Simulation summary

| Compound | Symmetry | Case | Theory | Remark | Result | experiment |
|---|---|---|---|---|---|---|
| Au2CrO2 | P-3m1 | -0.5% biaxial strain in the (0001) plane | MS-PBEl | - | spin polarization near the Fermi level 85.56 %; maximum site-projected spin moment 2.668 μB | - |
| TaV2S5Se | P3m1 | - | HSE06+D3(BJ) | - | spin polarization near the Fermi level -10.90 %; maximum site-projected spin moment 1.105 μB | - |
| Mn4Ni4BiSb3 | P-43m | - | PBEsol | doubtful | spin polarization near the Fermi level 60.54 % | - |
| CaHgNi4 | F-43m | - | HSE06 | doubtful: the run may have ended in a false, metastable or unconverged electronic or spin state | spin polarization near the Fermi level -62.72 %; maximum site-projected spin moment 0.632 μB | - |
| ErFe2Si2 | I4/mmm | - | HSE06 | - | spin polarization near the Fermi level 1.80 %; maximum site-projected spin moment 2.990 μB | - |
| Pt6AuMn | Fm-3m | - | WC | not the ground state | spin polarization near the Fermi level -7.38 %; maximum site-projected spin moment 3.779 μB | - |
| TiNb2CN2 | P3m1 | - | HSE06 | - | spin polarization near the Fermi level 42.19 %; Hill shear modulus 169.7 GPa; Young's modulus (Voigt–Reuss–Hill average) 428.9 GPa; c11 577.2 GPa; c12 179.9 GPa; c13 103.2 GPa | - |
| Sc3Co | P63/mmc | on the lattice of Sc3Sn | MVS | - | spin polarization near the Fermi level 34.02 %; maximum site-projected spin moment 2.057 μB | - |
| MoNi | P4/mmm | on the lattice of MoIr | r2SCAN+rVV10 | - | spin polarization near the Fermi level 28.12 %; maximum site-projected spin moment 0.612 μB | - |
| ZnZrIrNi | F-43m | on the lattice of MgZrIrNi | rSCAN | doubtful | spin polarization near the Fermi level -15.79 %; maximum site-projected spin moment 0.235 μB | - |
| Ge2MnSe4 | R-3m | - | r2SCAN+rVV10 | doubtful: two programs disagree under rVV10 | spin polarization near the Fermi level 49.22 % | - |
| TiPdIn | Cmcm | - | PBEsol | - | spin polarization near the Fermi level -15.09 %; Hill shear modulus 38.72 GPa; Young's modulus (Voigt–Reuss–Hill average) 105.8 GPa; ħω_p (directional average) 2.679 eV; (ρλ)_avg over directions 19.33 10⁻¹⁶ Ω m²; ν_VRH 0.366 | - |
| A15 Fe | Pm-3n | - | r2SCAN | doubtful: two programs disagree under PBEsol | spin polarization near the Fermi level -67.77 % | - |
| TmLa2O4I | P4/mmm | - | PBEsol | - | spin polarization near the Fermi level -99.99 %; maximum site-projected spin moment 1.807 μB | - |
| Ni2AuSi | P4/mmm | on the lattice of Ni2AuGa | HSE06 | - | spin polarization near the Fermi level 21.33 % | - |
| Ag3PdNi | P2/m | at 8 GPa | HSE06 | doubtful | spin polarization near the Fermi level 0.21 %; maximum site-projected spin moment 0.995 μB | - |
| MnWPt10 | C2/m | - | AM05 | not the ground state | spin polarization near the Fermi level 6.90 %; maximum site-projected spin moment 3.796 μB | - |
| FeIr7 | Fm-3m | at 10 GPa | HISS | not the ground state | spin polarization near the Fermi level 2.60 %; maximum site-projected spin moment 3.773 μB | - |
| Ni2Ta4S7O5 | Amm2 | - | MGGAC | doubtful | spin polarization near the Fermi level 32.73 % | - |
| V3Mo3Au2 | R32 | - | r2SCAN-L | - | spin polarization near the Fermi level -2.45 %; maximum site-projected spin moment 0.741 μB | - |
| CoPd7 | Fm-3m | - | TM | - | spin polarization near the Fermi level -54.27 %; maximum site-projected spin moment 2.187 μB | - |
| Co2Si | Fm-3m | - | HISS | doubtful | spin polarization near the Fermi level -65.69 %; maximum site-projected spin moment 0.748 μB | - |
| Mn3ZnC | Pm-3m | - | r2SCAN | - | spin polarization near the Fermi level -11.55 %; maximum site-projected spin moment 3.214 μB | ordered moment 1.6 μB (cubic, for Mn, ferromagnetic cubic phase, between 233 K and 380 K) |
| VFeSb | P63/mmc | -3% uniaxial strain along [1-100] | optB86b-vdW | doubtful | spin polarization near the Fermi level 3.99 %; maximum site-projected spin moment 0.127 μB | - |
| Ba2RuSnO6 | P4/mmm | - | TASK | doubtful | spin polarization near the Fermi level -79.61 %; maximum site-projected spin moment 1.565 μB | - |
| InCrO2 | R-3m | +1.5% biaxial strain in the (11-20) plane, other dimensions held | r2SCAN | doubtful | spin polarization near the Fermi level 12.90 % | - |
| YTiF6 | Fm-3m | - | r2SCAN | - | spin polarization near the Fermi level 100 %; maximum site-projected spin moment 0.780 μB | - |
| TiCoGe | P-62m | - | LDA | - | spin polarization near the Fermi level 6.65 %; maximum site-projected spin moment 0.169 μB | - |
| MnGa2In6 | P-62m | - | HSE12 | doubtful | spin polarization near the Fermi level -17.81 % | - |
| TiMo2CN2 | P3m1 | - | r2SCAN | - | spin polarization near the Fermi level -52.35 %; maximum site-projected spin moment 0.276 μB | - |
| FeAuBi3 | P21/m | - | HISS | - | spin polarization near the Fermi level 5.93 %; maximum site-projected spin moment 2.986 μB | - |
| rhombohedral LaFeO3 | R-3c | -3% uniaxial strain along [0001] | r2SCAN+rVV10 | - | spin polarization near the Fermi level -20.69 %; maximum site-projected spin moment 3.875 μB; strain energy per atom 8.011 meV atom⁻¹; tension-positive uniaxial stress -6.851 GPa | unstrained LaFeO3 (Pnma): ordered moment 4.6 μB (for Fe) |